Simulation summary

r2SCAN-D4/SMD//B3LYP-D4 predicts that NH$_2$O⁻-induced Si–H bond rupture in Si(SiH$_3$)(OH)$_2$-H (a molecular model of silicon) in aqueous media (associative attack at 1 molar etchant, with 3 more water molecules included explicitly) (remark: this method missed its lab check) has a ΔG(separated reactants → reactant complex) at 25 °C of -31.5 kJ mol⁻¹, a ΔG‡(TS1) vs. separated reactants (Si–O formation + H transfer, 25 °C) of -3.1 kJ mol⁻¹, a Gibbs free energy of the first intermediate (adduct) relative to the separated reactants at 25 °C of -11.6 kJ mol⁻¹, a G$_{rel}$(TS2) at 25 °C (Si–H bond rupture, isolated reactants = 0) of 31.5 kJ mol⁻¹, a Gibbs free energy of the second intermediate (bond cleaved, new group on the central atom) relative to the separated reactants at 25 °C of -6.1 kJ mol⁻¹ and a Gibbs free energy of TS3 (H transfer) relative to the separated reactants at 25 °C of -2.9 kJ mol⁻¹. DFT (PBEsol) predicts that a lone Bi adatom at a step of Mo(110) whose edge runs along a close-packed row has a ΔE(terrace → step foot) of -0.492 eV. r2SCAN ΔSCF on r2SCAN+rVV10 geometries gives a surface O atom (bonded to 2 Hf; 0.1 Å below the adsorbate-free surface's top heavy atom) beside intact adsorbed RuCp2 on clean monoclinic HfO$_2$(001) slab (θ = 0.95 nm⁻²) (remark: its lab check passed, but had no case like this; the surface is metastable, as it has a lower form; a bond of the surface opens) a binding energy E$_b$ of the oxygen 1s level with respect to the vacuum level of the surface without adsorbates (calibrated to one measured line) of 534.84 eV, a ΔBE(O 1s) vs. the substrate peak of -1.21 eV, an initial-state component of the O 1s binding energy shift with respect to the substrate line of -1.15 eV and a screening component of the substrate-referenced oxygen 1s binding-energy shift of -0.06 eV. rev-vdW-DF2 predicts that the surface step H$_2$* → 2 H* over mixed Co/Si-terminated CoSi(100) carrying 8.5 Cl per nm² (supercell area of 1.17 nm²) (remark: not checked against measurements; the surface itself rearranges) has a surface reaction energy ΔE, each adsorbate in its own cell of -0.08 eV. RPBE on r2SCAN geometries gives Rh solute in CMo [P-6m2, hexagonal] (element-rich limits at μ$_i$ = μ$_i$(pure element) or where a vacancy formation energy reaches zero, other compounds neglected) (remark: the same calculation in r2SCAN missed its lab check) a Q (V_Mo mechanism, equilibrium, Mo-rich, from the most stable site) of 8.28 eV and an equilibrium activation energy Q for diffusion via Mo vacancies in the C-rich limit, measured from its lowest-energy site of 7.91 eV. rev-vdW-DF2 gives Zn_4 on unpassivated Si(100) p(2×2) (buckled-dimer reconstruction) (most stable structure located, not reacted with the substrate) (remark: the same calculation in r2SCAN+rVV10 missed its lab check) an E$_b$ = [n E$_{adatom}$/slab − E$_{cluster}$/slab − (n − 1) E$_{slab}$]/n of 0.04 eV, an excess energy per atom relative to the bulk metal of -0.01 eV, an E$_b$ = (E$_{slab}$ + n E$_{atom}$ − E$_{cluster}$/slab)/n of 1.12 eV and a splitting energy into 2-atom + 2-atom adsorbed clusters of 0.14 eV. r2SCAN+rVV10 gives Al$_{0.75}$Sc$_{0.25}$N in the sodium chloride structure with Si occupying 8.33% of the cation positions and C occupying 8.33% of the anion positions (fully relaxed, single Al$_{32}$Sc$_{12}$Si$_4$C$_4$N$_{44}$ SQS) (remark: not checked against measurements) a unit-cell parameter a of 4.185 Å. DFT (PBEsol) predicts that a supported Ag_3 cluster on bare RuO$_2$(110) (lowest-energy flat-lying configuration) (remark: the slab's magnetism may be an artefact) has a shortest Ag-Ag bond length in the cluster of 2.63 Å, a shortest bond length to surface O of 2.19 Å, a Bader charge transfer from the cluster to the support (positive when the cluster loses electrons) of 0.84 e, a net Hirshfeld spin moment of the cluster of 0.0 μB and an adhesion energy of the cluster to the support, without cluster relaxation energy (positive = attractive) of 3.83 eV. LAK on r2SCAN geometries predicts that an O atom (bonded to 2 Ga and 2 Zn; 3.52 Å from the defect) at an O vacancy holding two H (charge +2; as one H on metal and a hydroxyl; the missing O was bonded to 1 Ga and 3 Zn; nearest metals Ga at 1.6 Å, Zn at 2.1 Å, Zn at 2.1 Å, Zn at 2.6 Å and In at 3.4 Å) in amorphous mixed oxide of indium, gallium and zinc in the atomic proportions 1:3:6 (remark: such values missed their lab check; a learned potential made the glass) has a ¹⁷O QCC (C_Q) of -2.17 MHz. r2SCAN with semicore states predicts that a Zn atom (bonded to 4 O at 1.90 to 2.06 Å) (the lower in coupling of 2 such) in amorphous Ga-Zn oxide (Ga:Zn = 1:1) (defect-free, quenched sample 3) (remark: such values missed their lab check; a learned potential made the glass) has a ⁶⁷Zn C_Q of -27.3 MHz. HISS predicts that substitutional Al on an In site near the amorphous Al$_2$O$_3$/amorphous In$_3$GaZn$_2$O$_8$ interface (a-In$_3$GaZn$_2$O$_8$ side, 2.3 Å from interface 1, site with 5 O nearest neighbors) (remark: one site in one model; involves a charge at which the stack's own anions bond to each other; the same calculation in HSE06 missed its lab check) has a (+2/0) charge transition level above the a-In$_3$GaZn$_2$O$_8$ VBM of 1.53 eV. LAK on r2SCAN geometries predicts that a Zn atom (bonded to 4 O at 1.90 to 2.09 Å) in amorphous Ga-Zn oxide (Ga:Zn = 5:1) (defect-free, quenched sample 6) (remark: such values missed their lab check; a learned potential made the glass) has a ⁶⁷Zn C_Q of 19.0 MHz. HSE06 on r2SCAN geometries gives tellurium impurity on a germanium site at a pure-edge Lomer dislocation in Ge [Fd-3m, cubic] (Burgers vector 1/2⟨110⟩, line along ⟨110⟩, glide plane (001), core structure: 5/7 ring, one defect per 16.1 Å of line) (remark: the same calculation in r2SCAN missed its lab check in Si; an electronic state is unsure; the crystal between the cell's cores is strongly sheared) an E$_b$ to the dislocation (E$_b$ > 0 attractive), E$_F$ − E$_{VBM}$ = 0.05 eV of 0.52 eV and an E$_b$ to the dislocation (E$_b$ > 0 attractive), E$_F$ − E$_{VBM}$ = 0.14 eV of 0.61 eV. ωB97M-V/SMD//B3LYP-D4 predicts that the aqueous oxidation of the In-Sb bond of InCl2(H2O)-SbH2 (a cluster model of InSb) by Br2 (3 further explicit waters, etchant at 1 mol/L, multistep oxidation) (remark: this method missed its lab check; rough, as its top isn't a saddle; the metal has fewer neighbors than in many solids, so may react far more easily than its film; the metal may hold too few waters; ωB97M-V's barriers on metals are below measured ones) has a ΔG‡(25 °C, largest rise from reactants or any earlier minimum) of 18.8 kJ mol⁻¹ and a log10 of the Eyring rate constant per bond (s⁻¹) at 25 °C and 1 M etchant of 9.5. DD-PBE0 predicts that fluorine substituting for oxygen in amorphous InGaZnO$_4$ (O site with Ga–O = 1.89 Å, Zn–O = 2.07, 2.15 Å and In–O = 2.13 Å before defect formation) (remark: a learned potential made the glass; not checked against measurements; one site in one model) has a Fermi level, counted upwards from the conduction band minimum, at which the ion takes two electrons and parts into a neutral O vacancy and a distant ion (charge +1) of 0.27 eV. r2SCAN meta-GGA gives Pd substituting for Ni in amorphous Ni$_{50}$Zr$_{50}$ (unweighted average over sites) (remark: a learned potential made the glass) a net Bader charge of Pd of -1.71 e, a volume assigned to palladium by Bader partitioning of the charge density of 23.4 Å3, a Pd magnetic moment of 0 μB and a nearest-neighbour distance from Pd of 2.62 Å. HSE06 ΔSCF on r2SCAN+rVV10 geometries gives a Si atom (bonded to 3 H and Si, and to O of the surface) of intact adsorbed Si2H6 on hydroxylated wz-ZnO(0001) (5.6 μ-OH nm⁻²) (θ = 0.92 nm⁻²) (remark: its lab check passed, but had no case like this; the slab has an unscreened polarization field; the slab's own field lowers the top's lines by roughly 0.2 eV against the substrate's; at best metastable, as a reacted form is lower; a bond of the surface opens) a binding energy E$_b$ of the silicon 2p3/2 level with respect to the vacuum level of the surface without adsorbates (calibrated to one measured line) of 104.30 eV. r2SCAN on HSE06 geometries predicts that the S–Li complex (S$_{N}$–Li$_{Al}$) in AlN (charge +1, spin 1, about Cs symmetry, nucleus: N with 4 Al at 1.87 to 1.90 Å, 2.91 Å from the atom with the most spin, mean of 2 alike) (remark: in a test radical the isotropic part was over 25% off the all-electron value) has an isotropic hyperfine parameter A$_{iso}$ of ¹⁴N of 1.35 MHz and a ¹⁴N anisotropic hyperfine constant b (A∥ = a + 2b) of 1.06 MHz. one-shot HSE06 on r2SCAN+rVV10 orbitals and geometries predicts that a free-standing (111) slab of monoclinic (P21/c) Hf$_{0.5}$Zr$_{0.5}$O$_2$ with 6 cation layers (Hf and Zr in alternate planes, bare, doped with 1 Ti for Hf per 49 Å² cell, dopants in the second cation layer) (remark: not checked against measurements) has a solution energy relative to rutile TiO$_2$ and monoclinic HfO$_2$ of 0.199 eV per Ti. PBEsol ΔSCF on r2SCAN+rVV10 geometries gives a surface Ni atom (bonded to 4 Si, and to N of the adsorbate; 0.4 Å above the adsorbate-free surface's top heavy atom) beside intact adsorbed HfCp(NMe2)3 on bare NiSi(010), in the setting Pnma, whose b is the shortest axis (coverage 0.44 per nm²) (remark: its lab check passed, but had no case like this; the thin slab distorts; the surface is metastable, as it has a lower form; its calibration, in a metal, may not carry over) an E$_B$(Ni 2p3/2) (E$_F$ = 0, calibrated to one experimental line) of 853.01 eV. PBEsol on HSE06 geometries predicts that an Ag atom occupying a Zr lattice site in monoclinic O$_2$Zr (charge -2, spin 1/2, about C1 symmetry, nucleus: O with 3 Zr at 2.09 to 2.22 Å and 1 Ag at 2.12 Å, 2.12 Å from the atom with the most spin) has a ¹⁷O hyperfine coupling (A$_{xx}$ + A$_{yy}$ + A$_{zz}$)/3 of -34.9 MHz, an electron–nuclear dipolar coupling constant T for ¹⁷O (A∥ = A$_{iso}$ + 2T) of -14.2 MHz, a ¹⁷O C$_Q$ of -1.95 MHz and a ∫(ρ↑ − ρ↓) dV over the atom's Voronoi cell of 0.089 electrons. ωB97X-D3(BJ) gives gaseous Ge(hmds)2⁻ (doublet, anion of: bis(bis(trimethylsilyl)amido)germanium) a Ge partial atomic charge (Hirshfeld) of 0.03 e, a Hirshfeld charge on each bis(trimethylsilyl)amido ligand of -0.52 e, a Hirshfeld spin population on the Ge atom of 0.67, a lowest Hirshfeld spin population on one bis(trimethylsilyl)amido ligand of 0.15 and a highest Hirshfeld spin population on one bis(trimethylsilyl)amido ligand of 0.18. HSE06 hybrid DFT predicts that interstitial H near the interface of SiO2 on relaxed Si0.75Ge0.25(001) (5.8 Å into the amorphous SiO2 from interface 2, bonded to 1 O at charge +1, bonded to 1 Si at charge -1) (remark: one site in one model) has a net spin moment, q = 0 of 1 μB, an IAO atomic charge of H for the defect in charge state 0 of 0.00 e and a max. Hirshfeld spin per atom (H, q = 0) of 0.80 μB. r2SCAN+rVV10 gives the ligand transfer F* + SOCl2 → Cl* + SOFCl, which hands Cl to a top Al atom (originally bonded to 4 F and 2 O) on AlOF (amorphous) (1.39 nm² supercell) (remark: this method missed its lab check on barriers; a higher saddle may lie on the way; a lower path may exist; includes a rearrangement after desorption; one site of one small amorphous model; the barrier may be largely the molecule's release from another site; the starting site has a lower form) an overall activation energy with desorption included, taken as the largest climb from any state to a later one of 1.43 eV.